DFT results

Task: estimate the RPBE on r2SCAN geometries result for Y migration by the vacancy mechanism in Ti3SiC2 (P63/mmc) (on Si's site, paired with a vacancy of Si) (remark: the same calculation in r2SCAN missed its lab check; diffusion in real samples may be far faster).
Answer: activation energy of diffusion with equilibrium vacancies (against bulk Si) 2.95 eV